{"compound": "wurtzite-type ZnO(0001) layer contacted on both sides by grounded RhAl(110) electrodes", "system": "8-cation-layer film, RhAl electrodes (CsCl structure) strained to the film's lattice, monodomain, sharp interfaces", "method": "RPBE on r2SCAN+rVV10 geometries", "remark": "the same calculation in HSE06 missed its lab check; the electrode is strained by up to 6.0%; carriers spilled into the film in r2SCAN+rVV10, so barriers and fields reflect a pinned band edge, not the interface", "E_C − E_F at the interface that the polarisation points away from [eV]": -1.01, "electron barrier Φ_e at the interface with positive bound polarization charge [eV]": 0.08, "hole barrier Φ_h at the interface with negative bound polarization charge [eV]": 1.92, "depth of the valence-band maximum below the electrode Fermi level (P toward the interface) [eV]": 0.83}
{"compound": "amorphous In-Ga oxide (In:Ga = 1:5)", "system": "O atom (bonded to 3 Ga; 3.26 Å from the defect) at interstitial H (charge +1; as a hydroxyl; nearest metals Ga at 2.3 Å, Ga at 2.6 Å, Ga at 2.8 Å, Ga at 2.8 Å and Ga at 2.8 Å)", "method": "DFT (r2SCAN)", "remark": "not checked against measurements; a learned potential made the glass; without the cell's charged background, about 0.2 eV higher per unit of positive charge; with the core hole its sign may differ", "initial-state ΔBE(O 1s) vs. the O mean in the defect-free film [eV]": 0.59, "initial-state chemical shift of the O 1s XPS binding energy from the same atom's defect-free value [eV]": 0.19}
{"compound": "hydroxylated m-HfO2(-111) with terminal and bridging OH coverages of 2.3 and 2.3 nm⁻²", "system": "C atom (in C9H21O3Ti; bonded to H, O and 2 C; one of 3 alike) of the adsorbed product of the step O-H* + Ti(OiPr)4 → O-Ti(OiPr)3* + iPrOH, adsorbed at an areal density of 0.76/nm²", "method": "HSE06 ΔSCF on r2SCAN+rVV10 geometries", "remark": "not checked against measurements; the product may have lower forms", "core-level C 1s binding-energy shift (relative to C bonded to H, O and 2 C in gaseous Ti(OiPr)4) [eV]": -0.27}
{"compound": "AlN(10-10), with one OH on each top Al and one H on each top N", "system": "band of the O-H stretch of weakly hydrogen-bonded OH bonded to Al (4 modes per cell) at the reacting site before the step O-H* + HfCl4 → O-HfCl3* + HCl, 0.9 nm² cell", "method": "r2SCAN+rVV10", "lowest harmonic frequency in the band [cm-1]": 3751, "max. harmonic freq. in the band [cm-1]": 3760}